Calculated properties

Compound, Symmetry, System, Functional, Result
Ge2Si3C5, P3m1, +3% biaxial strain in the (0001) plane, GW (G0W0 from PBE), calculated energy gap 2.63 eV
rhombohedral BaZnF₄ (barium zinc fluoride), R3̄m, at 10 gigapascals, HSE06@PBE, calculated energy gap 6.42 eV
hexagonal Al₂B₂N₃P, P6̄m2, -, rev-vdW-DF2, formation enthalpy 0.95 eV/atom
hexagonal-diamond Ge, P6₃/mmc, -, PET-OMAD-S (machine-learned potential), lowest optical phonon frequency at Γ (imaginary shown as negative) 59.30 cm⁻¹